Simulation summary

N at the Σ9 (114)[1-10] symmetric tilt grain boundary in bcc W (most stable site, one solute atom per 0.85 nm²) was studied in r²SCAN, where its smallest N-W spacing around the N solute equals 2.04 angstrom, its q_Bader of the N solute equals -1.55 e and its site volume of the N solute from Voronoi tessellation equals 11.5 Å^3.